When the CCCHCHCCC* fragmentation step giving CCHCHCC* + C2* on an Mo(110) slab is calculated with harmonic transition-state theory on RPBE//rev-vdW-DF2 (remark: the saddle has no imaginary mode on a rigid slab), the log10(kf/s⁻¹) at 200 °C is 1.8, the log10(kf/s⁻¹) at 300 °C is 3.8, the log10(kf/s⁻¹) at 400 °C is 5.2 and the log10 of the reverse rate coefficient in s⁻¹ per surface site at 300 °C, for unit coverages of the reacting species is -1.4.
We ran harmonic transition-state theory on optB88-vdW//rev-vdW-DF2 on the reaction CHCHCHCHCHO* → CHCHCCHCHO* + H* on Ru(0001) (remark: the same calculation in rev-vdW-DF2 missed its lab check on barriers) and found that its log10(kf/s⁻¹) at 200 °C is 10.5, its log10(kf/s⁻¹) at 300 °C is 11.0, its log10(kf/s⁻¹) at 400 °C is 11.3 and its log10 of the reverse rate coefficient in s⁻¹ per surface site at 300 °C, for unit coverages of the reacting species is 7.9.